Calculated properties

| Compound | Space group | Theory | Remark | net magnetization [Bohr magnetons per atom] |
|---|---|---|---|---|
| rhombohedral Y₁₇Zr₂₀N₄₀ | R3m | r2SCAN meta-GGA | - | 0.0 |
| NiWO4 | P-421m | r2SCAN+U | - | 0.0 |
| monoclinic NH₄Mo₆S₁₂·3NH₃ | Pc | r2SCAN+rVV10 | - | 0.0 |
| orthorhombic BaVO₃Br | Pnma | r2SCAN0 | - | 0.0 |
| Lu2ReAl3 | P63/mmc | r2SCAN meta-GGA | - | 0.0 |
| cubic Pd₄TlSb₁₂ | Im3̄ | r2SCAN meta-GGA | - | 0.0 |
| cubic LaCoGe | P2₁3 | r2SCAN meta-GGA | - | 0.0 |
| tetragonal CaCoRuSi₂ | I4̄m2 | r2SCAN meta-GGA | - | 0.0 |
| CaRhO3 | Cmcm | r2SCAN meta-GGA | the magnetic order is undecided | 0.2 |
| hexagonal Pd₂SbTe₂ | P6₃/mmc | r2SCAN+rVV10 | - | 0.0 |
| monoclinic Ca₅LaCu₁₆Al₇ | Cm | r2SCAN meta-GGA | - | 0.0 |
| rhombohedral Ca₆Mg₂Sb₂Te₅ | R3̄m | r2SCAN+rVV10 | - | 0.0 |
| tetragonal Ta₃Re₂Au₂ | I4/mmm | r2SCAN meta-GGA | - | 0.0 |
| tetragonal PbMg₃Cd₄Zn₈Se₁₆ | P4̄m2 | HSEsol | - | 0.0 |
| monoclinic Ag₂HgSiTe₂Se₂ | C2 | r2SCAN+rVV10 | - | 0.0 |
| orthorhombic La₃Zn₃As₃N₂ | Pmmn | r2SCAN+rVV10 | - | 0.0 |
| orthorhombic Pb₂UO₅ | Pbcn | HSE06+D3 | - | 0.0 |
| triclinic Cs₂Ta(O₂)F₅ | P1 | r2SCAN+rVV10 | - | 0.0 |
| orthorhombic K₄IrAgSn₉ | Fmm2 | r2SCAN+rVV10 | - | 0.0 |
| monoclinic Zr₂TeO₆ | P2₁/c | r2SCAN meta-GGA | - | 0.0 |
| alpha-gallium phosphate | P3₁21 | HSEsol | - | 0.0 |
| Cs20As4TeS15F8 | Cm | HSEsol | - | 0.0 |
| monoclinic zirconium molybdate | C2/c | r2SCAN meta-GGA | - | 0.0 |
| monoclinic Cu₁₆Zn₇InSn₈PTe₇Se₂₄ | Cm | HSEsol | - | 0.0 |